DFT results

## oxygen at the Σ3 (112)[11̄0] symmetric tilt grain boundary in fcc aluminum, most stable site, one solute atom per 0.78 nm²
r2SCAN meta-GGA results
shortest O-Al distance from the solute: 1.84 Å
Bader charge of the O solute: -1.92 e
Voronoi volume of the O solute: 10.9 Å³

## the gas-phase reaction Al(NEt2)3 + NH3 → Al(NH2)(NEt2)2 + HNEt2
PBE0-D3(BJ) results
remark: not checked against measurements
reaction enthalpy at 298 K: -5.8 kJ/mol
reaction entropy at 298 K and 1 bar: 55 J/(mol K)

## V_O in a-InGaZnO₄, 168-atom sample no. 7
HSE06 hybrid DFT results
remark: a learned potential made the glass; not checked against measurements; the RPA puts such levels lower in energy
transition level below conduction band (+2/0, between each charge's most stable site): -0.25 eV

## NH₂* + O* -> NH* + OH* on Rh (111)
optB88-vdW//rev-vdW-DF2 results
remark: not checked against measurements
reaction energy (each species adsorbed separately): 0.04 eV

## bare C54-TiSi2(001), surface Ti atom (bonded to 8 Si, and to 2 C of the adsorbate; level with the adsorbate-free surface's top heavy atom) beside intact adsorbed thiophene, coverage 0.64 per nm²
PBEsol ΔSCF on r2SCAN+rVV10 geometries results
remark: its lab check passed, but had no case like this; the thin slab distorts; the surface is metastable, as it has a lower form
core-level Ti 2p3/2 binding-energy shift (relative to the substrate's own line): 0.42 eV

## one Mo atom on free-standing monolayer h-BN with a single N vacancy, at the transition state for passing through
r2SCAN+rVV10 results
deformation energy of the sheet: 6.27 eV

## alpha-quartz SiO2 (P3221), C on Si's site next to Hf on Si's site, charge 0, C1 symmetry, local vibrational mode: the 4th highest of 5, in a phonon gap
r2SCAN meta-GGA results
remark: the structure may be metastable in r2SCAN
share of the mode's kinetic energy (on an O 1.36 Å from the defect's C): 0.04
share of the mode's kinetic energy (on a nearby Si, the 3rd highest in share of 3 such): 0.03
angle of the motion from the c axis (for the defect's C): 81 degrees

## TS3 (Ge(OH)₃-OGe(OH)₃ + HCl, Ge–O cleavage path, GeO₂ cluster model, aq.), 3 further explicit waters, etchant at 1 mol/L, its parts already together, associative path; at this point: Ge-O breaks
B3LYP-D4/C-PCM results
Ge-O distance (bond to the leaving group): 2.361 Å
magnitude of the imaginary frequency: 79 cm-1